Relaxed structures from a DFT study of Ag on Si's site next to interstitial H in Si (Fd-3m)

They can include metastable forms and reference structures, such as a clean host or a free molecule. Learned potentials proposed many of the starting structures, and made any amorphous part.

A periodic cell (AgHSi255, charge +1, net moment 1 μB), relaxed in r2SCAN:
257
Lattice="-10.8885 10.8885 10.8885 10.8885 -10.8885 10.8885 10.8885 10.8885 -10.8885" pbc="T T T"
Si 9.533 9.533 -9.531
Si 10.897 8.177 -8.169
Si 8.172 10.89 -8.166
Si 9.547 6.827 -6.799
Si 6.813 9.533 -6.801
Si 5.452 5.459 -5.45
Si 10.895 5.454 -5.437
Si 8.175 8.174 -5.437
Si 5.452 10.889 -5.437
Si 4.093 4.095 -4.091
Si 9.534 4.09 -4.079
Si 14.97 4.093 -4.072
Si 6.81 6.814 -4.079
Si 12.252 6.814 -4.068
Si 4.084 9.531 -4.082
Si 9.534 9.532 -4.068
Si 6.813 12.25 -4.072
Si 10.888 2.721 -2.722
Si 16.33 2.725 -2.72
Si 8.165 5.445 -2.722
Si 13.606 5.453 -2.703
Si 5.442 8.168 -2.722
Si 10.894 8.174 -2.699
Si 2.722 10.889 -2.722
Si 8.173 10.886 -2.703
Si 5.445 13.61 -2.72
Si 14.972 1.36 -1.362
Si 6.802 4.082 -1.365
Si 12.247 4.079 -1.356
Si 4.081 6.804 -1.365
Si 9.525 6.805 -1.354
Si 1.363 9.529 -1.36
Si 6.799 9.527 -1.356
Si 4.081 12.251 -1.362
Si 16.335 0.003 -0.002
Si 2.718 2.718 -0.009
Si 8.158 2.713 -0.006
Si 13.61 2.717 0
Si 5.433 5.438 -0.006
Si 10.88 5.434 0.002
Si 16.335 5.44 0.01
Si 2.719 8.164 -0.001
Si 8.155 8.16 0.002
Si 0.006 10.888 0.004
Si 5.437 10.89 0
Si 2.723 13.614 -0.001
Si 8.16 13.614 0.01
Si 0.008 16.342 -0.007
Si 9.519 -1.358 1.357
Si 14.975 -1.357 1.361
Si 1.362 1.357 1.356
Si 6.795 1.355 1.357
Si 12.248 1.359 1.361
Si 17.7 1.359 1.358
Si -1.347 4.069 1.355
Si 4.075 4.075 1.358
Si 9.515 4.068 1.36
Si 14.973 4.072 1.363
Si 1.363 6.798 1.358
Si 6.789 6.795 1.36
Si 12.227 6.787 1.386
Si -1.35 9.524 1.363
Si 4.079 9.527 1.361
Si 9.508 9.507 1.386
Si 1.363 12.255 1.361
Si 6.793 12.253 1.363
Si -1.346 14.985 1.359
Si 4.079 14.98 1.358
Si 1.365 17.701 1.358
Si 5.434 -2.713 2.723
Si 10.88 -2.714 2.723
Si 16.341 -2.712 2.723
Si 2.712 -0.008 2.721
Si 8.158 -0.002 2.721
Si 13.613 0.001 2.722
Si 0.007 2.714 2.723
Si 5.41 2.69 2.719
Si 10.881 2.713 2.721
Si 16.339 2.716 2.723
Si -2.699 5.423 2.728
Si 2.719 5.437 2.721
Si 8.087 5.366 2.712
Si 13.604 5.423 2.722
Si 10.709 7.988 2.745
Si 0.006 8.159 2.723
Si 5.433 8.161 2.721
Si -2.704 10.893 2.721
Si 2.721 10.893 2.723
Si 8.144 10.884 2.722
Si 0.008 13.62 2.723
Si 5.436 13.618 2.723
Si 2.722 16.34 2.722
Si -2.688 16.368 2.715
Si 4.079 -4.077 4.086
Si 9.517 -4.071 4.086
Si 14.976 -4.069 4.083
Si 1.36 -1.36 4.089
Si 6.797 -1.359 4.086
Si 12.249 -1.358 4.081
Si 4.063 1.343 4.089
Si -1.357 1.359 4.086
Si 9.52 1.355 4.083
Si 14.977 1.359 4.086
Si 6.753 4.033 4.089
Si -4.075 4.074 4.084
Si 1.362 4.077 4.086
Si 12.242 4.068 4.086
Si 9.397 6.677 4.117
Si -1.351 6.796 4.086
Si 4.076 6.8 4.083
Si 14.981 6.781 4.064
Si -4.056 9.525 4.082
Si 1.362 9.528 4.081
Si 6.788 9.522 4.086
Si -1.349 12.256 4.083
Si 4.079 12.257 4.086
Si 9.502 12.261 4.064
Si -4.032 15.025 4.087
Si 1.365 14.981 4.088
Si 12.006 9.285 4.165
Si 10.881 -5.427 5.448
Si 13.611 -2.715 5.444
Si 10.889 0.001 5.442
Si 8.156 2.711 5.446
Si 13.612 2.716 5.444
Si -5.437 5.435 5.443
Si 5.431 5.435 5.446
Si 10.871 5.414 5.45
Si 13.623 8.134 5.427
Si -2.707 8.16 5.448
Si 2.722 8.168 5.442
Si 8.135 8.151 5.45
Si 0.005 10.891 5.444
Si 5.436 10.892 5.444
Si 10.855 10.903 5.426
Si -2.71 13.62 5.439
Si 5.437 -5.436 5.451
Si 2.72 -2.719 5.452
Si 8.156 -2.715 5.452
Si 0.002 0 5.452
Si 5.437 -0.003 5.451
Si -2.716 2.717 5.451
Si 2.717 2.717 5.451
Si 0.005 5.436 5.452
Si 2.72 13.62 5.451
Si 9.525 -6.802 6.8
Si 6.798 -4.079 6.816
Si 12.249 -4.074 6.804
Si 4.08 -1.361 6.817
Si 9.531 -1.36 6.803
Si 1.359 1.359 6.817
Si 6.8 1.356 6.812
Si 12.25 1.358 6.805
Si -1.359 4.078 6.816
Si 4.076 4.08 6.812
Si 9.518 4.064 6.817
Si 14.973 4.079 6.802
Si -4.082 6.805 6.799
Si 1.36 6.811 6.803
Si 6.784 6.798 6.816
Si 12.238 6.791 6.798
Si -1.354 9.529 6.804
Si 4.078 9.53 6.804
Si 9.511 9.518 6.797
Si -4.074 12.261 6.797
Si 1.362 12.252 6.806
Si 6.8 12.253 6.802
Si -5.453 8.171 8.143
Si 8.164 -5.442 8.168
Si 13.605 -5.442 8.159
Si 5.435 -2.717 8.186
Si 10.889 -2.717 8.168
Si 2.723 0.003 8.181
Si 8.176 0.004 8.163
Si 0.003 2.715 8.186
Si 5.445 2.725 8.172
Si 10.892 2.714 8.169
Si -2.722 5.444 8.168
Si 8.164 5.444 8.166
Si 13.61 5.439 8.16
Si 2.724 5.456 8.163
Si 0.003 8.169 8.168
Si 5.435 8.172 8.169
Si 10.888 8.168 8.155
Si -2.722 10.885 8.159
Si 2.721 10.891 8.167
Si 8.159 10.89 8.16
Si -5.447 13.61 8.156
Si 6.806 -6.807 9.527
Si 12.249 -6.813 9.513
Si 9.533 -4.086 9.525
Si 6.826 -1.363 9.523
Si 4.085 1.365 9.536
Si 9.536 1.358 9.53
Si -4.087 4.086 9.527
Si 1.357 4.106 9.522
Si 6.807 4.087 9.53
Si 12.249 4.083 9.524
Si -6.81 6.811 9.513
Si -1.365 6.813 9.525
Si 4.079 6.816 9.529
Si 9.528 6.808 9.521
Si -4.093 9.529 9.513
Si 1.361 9.531 9.528
Si 6.804 9.529 9.524
Si -6.808 12.248 9.516
Si -1.364 12.249 9.523
Si 4.08 -4.074 9.561
Si 1.37 -1.35 9.558
Si -1.354 1.36 9.561
Si 8.171 -8.17 10.883
Si 10.892 -5.451 10.882
Si 2.713 -2.698 10.949
Si 8.176 -2.724 10.892
Si 0.022 -0.007 10.949
Si 5.48 0.023 10.885
Si 8.188 2.737 10.882
Si 2.743 2.76 10.885
Si -5.449 5.451 10.883
Si -0.003 5.456 10.891
Si 5.457 5.468 10.882
Si -8.166 8.169 10.88
Si -2.731 8.172 10.882
Si 2.72 8.174 10.892
Si 8.174 8.177 10.882
Si -5.45 10.886 10.879
Si -0.004 10.888 10.887
Si 6.841 -4.113 12.245
Si 4.218 -1.397 12.231
Si 6.842 1.378 12.246
Si 1.323 1.497 12.231
Si -1.392 4.121 12.245
Si 4.098 4.122 12.246
Si -4.099 6.821 12.244
Si 6.817 6.822 12.248
Si -6.811 9.531 12.244
Si 1.356 6.819 12.252
Si 5.494 -2.755 13.622
H 1.551 -1.172 13.615
Si -0.035 2.774 13.622
Si 5.522 2.802 13.582
Si -2.745 5.469 13.616
Si 2.725 5.465 13.609
Ag 2.794 0.074 13.689
Si 4.222 1.503 14.974
Si -4.094 4.093 14.972
Si 1.357 4.113 14.97
Si 5.455 0 16.307
Si -2.733 2.732 16.331
Si 2.721 2.736 16.308
Si 4.072 -1.348 17.662
Si 1.372 1.352 17.662
Si 2.719 -0.001 19.042
Si 0.003 2.716 19.032
Si 1.359 -1.361 20.406
Si -1.357 1.359 20.402
Si 0.001 0.002 21.768

A periodic cell (AgHSi255, charge -1, net moment 1 μB), relaxed in r2SCAN:
257
Lattice="-10.8885 10.8885 10.8885 10.8885 -10.8885 10.8885 10.8885 10.8885 -10.8885" pbc="T T T"
Si 14.966 6.806 -6.803
Si 12.13 9.407 -6.847
Si 6.804 9.53 -6.806
Si 9.528 12.245 -6.803
Si 13.599 8.173 -5.457
Si 10.896 10.876 -5.459
Si 8.161 8.165 -5.445
Si 4.081 4.083 -4.08
Si 14.975 4.085 -4.082
Si 6.801 6.809 -4.087
Si 12.251 6.807 -4.087
Si 9.53 9.529 -4.088
Si 6.807 12.254 -4.082
Si 5.446 2.724 -2.719
Si 16.335 2.723 -2.719
Si 2.721 5.447 -2.721
Si 8.169 5.447 -2.731
Si 13.611 5.445 -2.722
Si 5.442 8.188 -2.743
Si 10.89 8.168 -2.724
Si 8.167 10.89 -2.723
Si 5.445 13.614 -2.72
Si 4.083 1.362 -1.357
Si 14.971 1.362 -1.361
Si 1.366 4.078 -1.354
Si 6.812 4.092 -1.369
Si 12.251 4.084 -1.365
Si 4.085 6.836 -1.391
Si 9.529 6.807 -1.364
Si 1.362 9.527 -1.358
Si 6.806 9.531 -1.366
Si 4.083 12.25 -1.362
Si 9.518 12.252 -1.351
Si 4.082 17.684 -1.37
Si 14.973 6.791 -1.346
Si 5.451 0.018 0.014
Si 10.884 0.002 0.001
Si 16.332 0.001 0
Si 2.739 2.731 0.012
Si 8.202 2.724 -0.039
Si 13.609 2.722 0
Si 0.005 5.444 0.004
Si 10.892 5.447 -0.002
Si 16.333 5.435 0.011
Si 5.446 5.488 -0.045
Si 2.724 8.165 -0.001
Si 8.169 8.172 -0.003
Si 0.012 10.889 0.013
Si 5.444 10.888 -0.001
Si 2.722 13.61 -0.001
Si 8.16 13.612 0.007
Si 2.725 19.043 -0.01
Si 6.838 1.406 1.324
Si 4.123 4.13 1.314
Si 14.97 -1.352 1.369
Si 9.513 -1.348 1.371
Si 1.34 1.373 1.352
Si 12.245 1.364 1.362
Si 17.694 1.362 1.36
Si -1.349 4.081 1.371
Si 9.529 4.09 1.355
Si 14.971 4.078 1.367
Si 1.371 6.797 1.369
Si 6.812 6.809 1.354
Si 12.252 6.808 1.362
Si -1.359 9.525 1.362
Si 4.086 9.525 1.361
Si 9.529 9.531 1.361
Si 1.37 12.249 1.37
Si 6.802 12.25 1.364
Si -1.363 14.966 1.364
Si 4.084 14.973 1.359
Si 1.353 17.679 1.351
Si 2.546 -0.176 2.614
Si 5.517 2.815 2.614
Si 5.448 -2.709 2.748
Si 10.881 -2.718 2.72
Si 16.33 -2.72 2.725
Si 8.143 0.021 2.722
Si 13.607 0.006 2.726
Si 19.054 -0.001 2.72
Si 0.012 2.727 2.747
Si 10.883 2.726 2.721
Si 16.334 2.722 2.724
Si -2.717 5.444 2.725
Si 2.741 5.429 2.718
Si 13.61 5.444 2.724
Si 8.191 5.471 2.725
Si 0.003 8.162 2.72
Si 5.448 8.164 2.72
Si 10.901 8.179 2.722
Si -2.722 10.886 2.722
Si 2.728 10.886 2.727
Si 8.166 10.889 2.724
Si 0.002 13.608 2.725
Si 5.445 13.612 2.722
Si 2.721 16.332 2.72
Si -0.093 18.961 2.7
Ag 4.203 1.462 4.026
Si 6.824 4.104 4.044
Si 9.525 -4.078 4.088
Si 14.968 -4.082 4.084
Si 12.244 -1.359 4.083
Si 6.778 -1.316 4.117
H 2.985 0.213 4.065
Si 9.519 1.367 4.083
Si 14.97 1.367 4.081
Si -4.08 4.083 4.084
Si 1.406 4.061 4.11
Si 12.246 4.084 4.084
Si -1.356 6.804 4.087
Si 4.088 6.8 4.082
Si 9.546 6.825 4.079
Si -4.083 9.526 4.085
Si 1.362 9.524 4.083
Si 6.806 9.526 4.084
Si -1.361 12.247 4.084
Si 4.089 12.249 4.082
Si 1.363 14.971 4.083
Si -1.417 17.638 4.088
Si 5.445 -5.44 5.445
Si 10.887 -5.442 5.444
Si 16.327 -5.446 5.445
Si 8.158 -2.709 5.438
Si 13.607 -2.719 5.443
Si 10.881 0.002 5.441
Si 16.333 0.011 5.438
Si -2.718 2.723 5.445
Si 8.149 2.728 5.435
Si 13.608 2.723 5.443
Si -5.442 5.444 5.445
Si 0.014 5.438 5.438
Si 5.452 5.433 5.434
Si 10.886 5.447 5.445
Si -2.72 8.165 5.444
Si 2.724 8.162 5.442
Si 8.169 8.166 5.445
Si -5.445 10.887 5.446
Si 0.002 10.886 5.444
Si 5.445 10.887 5.444
Si -2.725 13.606 5.445
Si 2.732 13.611 5.439
Si -0.002 16.327 5.443
Si 5.455 0.012 5.545
Si 2.741 2.738 5.53
Si 9.527 -6.803 6.807
Si 6.803 -4.075 6.805
Si 12.248 -4.083 6.807
Si 4.087 -1.371 6.82
Si 9.523 -1.357 6.808
Si 14.969 -1.346 6.791
Si 1.362 1.361 6.81
Si 6.83 1.36 6.839
Si 12.245 1.36 6.803
Si -1.351 4.081 6.804
Si 4.088 4.106 6.835
Si 9.519 4.079 6.797
Si 14.972 4.08 6.802
Si -4.081 6.805 6.807
Si 1.365 6.802 6.808
Si 6.802 6.8 6.798
Si 12.249 6.804 6.806
Si -6.805 9.526 6.808
Si -1.361 9.527 6.807
Si 4.081 9.525 6.803
Si 9.526 9.528 6.806
Si -4.084 12.247 6.809
Si 1.374 12.248 6.793
Si 6.802 12.251 6.803
Si -1.359 14.968 6.802
Si 0.018 13.609 8.148
Si 10.888 -8.164 8.169
Si 8.165 -5.44 8.165
Si 5.431 -2.739 8.18
Si 10.887 -2.72 8.167
Si 2.719 -0.005 8.17
Si 8.187 0.007 8.192
Si 13.608 0.002 8.165
Si -0.009 2.708 8.172
Si 5.452 2.728 8.177
Si 10.883 2.72 8.161
Si -2.717 5.443 8.165
Si 8.164 5.442 8.164
Si 13.61 5.438 8.161
Si 2.73 5.462 8.187
Si -5.442 8.167 8.17
Si 0.002 8.165 8.167
Si 5.442 8.163 8.162
Si 10.888 8.167 8.168
Si -8.165 10.89 8.169
Si -2.721 10.888 8.169
Si 2.723 10.887 8.166
Si 8.16 10.889 8.162
Si 6.809 -6.804 9.531
Si 9.529 -4.084 9.53
Si 1.361 -1.36 9.531
Si 6.802 -1.363 9.523
Si 4.083 1.361 9.526
Si 9.544 1.359 9.547
Si -4.082 4.088 9.531
Si 1.36 4.08 9.522
Si 6.807 4.086 9.537
Si 12.247 4.075 9.52
Si -1.362 6.808 9.53
Si 4.081 6.821 9.544
Si 9.524 6.803 9.524
Si -9.527 9.528 9.529
Si -4.09 9.534 9.536
Si 1.359 9.53 9.531
Si 6.797 9.526 9.521
Si 9.518 12.248 9.52
Si -1.336 12.253 9.501
Si 8.173 -8.164 10.893
Si 2.723 -2.724 10.89
Si 8.164 -2.722 10.888
Si -0.002 0.002 10.89
Si 5.444 -0.002 10.887
Si 2.721 2.722 10.887
Si 8.169 2.72 10.893
Si 0 5.442 10.886
Si 5.441 5.447 10.893
Si 10.885 5.433 10.88
Si -5.442 5.451 10.893
Si -2.724 8.172 10.893
Si 2.721 8.178 10.9
Si 8.155 8.164 10.88
Si 10.878 10.893 10.88
Si 4.084 -1.362 12.25
Si 1.36 1.363 12.25
Si 6.804 1.357 12.25
Si 4.078 4.083 12.25
Si -6.795 9.505 12.239
Si 9.514 9.52 12.24
Si 6.808 -4.085 12.252
Si -1.363 4.086 12.251
Si -4.086 6.818 12.261
Si 1.356 6.808 12.25
Si 6.799 6.804 12.253
Si 5.445 -2.723 13.612
Si 2.722 0 13.61
Si -0.001 2.724 13.611
Si 5.43 2.709 13.609
Si -2.722 5.45 13.613
Si 2.718 5.446 13.611
Si 8.13 5.408 13.609
Si 4.084 -4.084 14.973
Si 1.367 -1.354 14.973
Si -1.362 1.362 14.973
Si 4.077 1.355 14.974
Si -4.084 4.087 14.972
Si 1.36 4.084 14.973
Si 6.781 4.06 14.974
Si 2.723 -2.722 16.334
Si 0 0.002 16.334
Si -2.723 2.725 16.333
Si 2.72 2.722 16.335
Si 1.36 1.362 17.697
